MgSnPAs [I2_12_12_1, #24] / r2SCAN meta-GGA / formation energy: -0.41 eV per atom
Ti2Co5NiAl4 [I4/mmm, #139] / GGA-PBEsol / formation energy: -0.58 eV per atom
Ta2TiO6 [C2/m, #12], C2/m ordering, 67% unlike pairs / DFT-LDA (remark: doubtful: it includes the strain energy of another functional's geometry) / formation energy: -3.31 eV per atom
Sn2SiC [R3m, #160] / r2SCAN meta-GGA / formation energy: 0.50 eV per atom
Ge4SiC [P3m1, #156] / HSE06 hybrid DFT (remark: doubtful: it includes the strain energy of another functional's geometry) / formation energy: 0.46 eV per atom
Ti2TaOs [P4/mmm] / RPA@r²SCAN / formation energy: -0.30 eV per atom
ZrSe2 [R-3m, #166] / SCAN+rVV10 / formation energy: -1.52 eV per atom
Rh4NiPdZn6 [I4/mmm, #139] / GGA-PBEsol / formation energy: -0.39 eV per atom
CaLa2O4 [Fd-3m] / BEEF-vdW / formation energy: -3.28 eV per atom
ordered AlSe0.5S0.5 [R3m, #160] / PBEsol+D3 / formation energy: -0.82 eV per atom
ordered Hf1.5Zr2.5Zn [Amm2, #38] / rMS-RPBEl (remark: doubtful: it includes the strain energy of another functional's geometry) / formation energy: -0.08 eV per atom
Mn5Si2Al [I4/mmm] / GGA-PBEsol / formation energy: -0.33 eV per atom